[r²SCAN] Co3In2S2 [R-3m]: percent change of axes for 1 percent of volume (a) = 0.30, percent change of axes for 1 percent of volume (c) = 0.39
[HSE06] Na4SiO4 [P-1]: electronic permittivity = 2.32, refractive index = 1.52, birefringence = 0.008, reflectance below the gap = 0.043, electronic polarisability = 8.28 Å³ per formula unit; vs measured: refractive index = 1.53 (single listed value)
[r²SCAN + SOC] SrZrWO6 [P-31c, #163], negative charge carriers (e⁻) (remark: The electrons are so heavy that they may hop rather than move in bands, which the calculation assumes): Seebeck coefficient at 900 K (doping 1e+18 per cm³) = -832 μV/K, Seebeck coefficient at 900 K (doping 1e+19 per cm³) = -634 μV/K, Seebeck coefficient at 900 K (doping 1e+20 per cm³) = -435 μV/K, Seebeck coefficient at 900 K (doping 1e+21 per cm³) = -238 μV/K
[HSE06 + SOC] sodium orthotitanate [P-1, #2], negative charge carriers (e⁻): Seebeck coefficient at 600 K (doping 1e+18 per cm³) = -518 μV/K, Seebeck coefficient at 600 K (doping 1e+19 per cm³) = -322 μV/K, Seebeck coefficient at 600 K (doping 1e+20 per cm³) = -143 μV/K